First-principles data

At the rSCAN level, a neutral Al-on-Hf antisite defect in Al$_4$HfTa [F$\bar{4}$3m, cubic] (simulation box of 48 atoms) shows a DOS within ~0.4 eV of E$_F$ of 0.418 states/eV per atom.
According to HSE06+D3(BJ), a Bi dopant on a Te site (site 3 of 8) in HfPtTe$_8$Zr$_2$ [P3m1, trigonal] (substituted fraction x = 1/32) (remark: doubtful) has a DOS within ~0.4 eV of E$_F$ of 0.206 states/eV per atom.